{"formula": "adsorbate-free cubic-phase TaN(100) with structural distortion", "case": "surface Ta atom (bonded to 5 N, and to O of the adsorbate; 0.1 Å below the adsorbate-free surface's top heavy atom) beside reacted N2O (split into N2 (on Ta) and O (on Ta)), adsorbate coverage of 0.65 per nm²", "xc": "r²SCAN+rVV10", "remark": "the thin slab distorts; the surface is metastable, as it has a lower form; other products may be lower", "shortest bond length Ta-N [Å]": 2.20, "longest bond length Ta-N [Å]": 2.66, "bond length Ta-O (to the adsorbate) [Å]": 1.72}